Calculated properties

| Crystal | Space group | System | Method | Remark | Result |
|---|---|---|---|---|---|
| the aqueous cleavage of the Ga-O bond of Ga(OH)2(H2O)-OSn(OH)3 (a cluster model of an oxide of In, Ga, Zn or Sn, such as IGZO or ITO) by acid hydrolysis with H3O⁺ | - | 3 further explicit waters, etchant at 1 mol/L, hydrolysis | r2SCAN-D4/SMD//B3LYP-D4 | this method missed its lab check; includes the metal's uptake of water; the metal may hold too few waters; forms with a further bridge, which can be much lower, were left out | Gibbs energy of the reactant complex relative to the separated reactants (25 °C) -71.6 kJ/mol; Gibbs energy of the transition state relative to the separated reactants (Ga-O breaks, 25 °C) -24.2 kJ/mol; Gibbs energy of the product complex relative to the separated reactants (25 °C) -48.9 kJ/mol |
| wurtzite GaN with 50% Sc on the cation sublattice | - | (0001) epitaxial film, +1% biaxial strain, alloy modeled by one Ga₂₄Sc₂₄N₄₈ SQS | r2SCAN+rVV10 | - | mean Bader charge of Ga 1.63 e; mean Bader charge of Sc 1.89 e; mean Bader charge of N -1.76 e |
| Al on a Si site at the Σ5 (310)[001] symmetric tilt grain boundary of CaF2-type NiSi₂ | - | on a Si site at a distance of 2.5 Å from the grain boundary plane, 1 solute atom per 0.92 nm² of boundary | r2SCAN meta-GGA | not checked against measurements | segregation energy from a substitutional site in bulk NiSi2 (negative if bound) 0.21 eV |
| β-gallium oxide | C2/m, #12 | Si replacing Ga, charge +1, on the Ga site with 4 O at 1.84 to 1.87 Å, atom: O with 1 Si at 1.65 Å and 2 Ga at 1.89 to 2.07 Å, 1.7 Å from the defect | r2SCAN ΔSCF | such values missed their lab check | core-level O 1s binding-energy shift (relative to the same site in the perfect crystal) 1.15 eV; core-level O 1s binding-energy shift (relative to the mean over O's sites in the perfect crystal) 1.27 eV; initial-state part of the O 1s shift (relative to the same site in the perfect crystal) 0.87 eV; final-state (screening) part of the O 1s shift (relative to the same site in the perfect crystal) 0.28 eV |
| adsorbed H atom on NiSi(111) with mixed Ni–Si termination | - | - | r2SCAN+rVV10//rev-vdW-DF2 | the same calculation in rev-vdW-DF2 missed its lab check | formation energy (against H2(g)) -0.74 eV |
| NH₂/NH-terminated amorphous Si₃N₄ (4.3 NH₂/nm², 4.3 NH/nm²) | - | reaction CF3C2H4SH → C3H4F3S* + H* (by S-H scission, opening one of the surface's Si-N bonds), 1.16 nm² of surface per supercell | HSE06-D3(BJ)//r2SCAN+rVV10 | not checked against measurements; its edge-sharing tetrahedra may be unusually reactive; one patch of a glass that a learned potential made; the slab has a lower form | reaction energy (from the separated reactants to the adsorbed products) -0.61 eV |
| 3C-silicon carbide | - | Sc replacing Si, charge -1, defect conc. 1E20 cm-3, w/o free-carrier scattering | PBEsol (partly with r2SCAN force constants) + T-matrix and Boltzmann transport | the same calculation in r2SCAN missed its lab check on dopants that give free carriers; the defect's scattering is probably a little low; may not be converged in the phonon mesh; from a small supercell, whose images affect the defect strongly | lattice thermal conductivity at 200 K 357 W/(m K); lattice thermal conductivity at 400 K 180 W/(m K); lattice thermal conductivity at 600 K 124 W/(m K) |
| dissociation of adsorbed NH₂NH into adsorbed NH₂N and H on Ir(211) | - | - | rev-vdW-DF2 | this method missed its lab check | activation barrier from the adsorbed reactant 1.16 eV |